h-boron nitride in P6_3/mmc, no. 194, vacancy–C complex (V_N–C_N), at the measured lattice, charge +1, spin 1/2, about Cs symmetry, nucleus: B with 2 N at 1.43 to 1.44 Å and 1 C at 1.54 Å, 1.54 Å from the atom with the most spin / r2SCAN on HSE06 geometries (remark: in a test radical the isotropic part was over 25% off the all-electron value) / isotropic ¹¹B hyperfine coupling a -19.9 MHz / axial ¹¹B hyperfine coupling b (A∥ = a + 2b) -1.49 MHz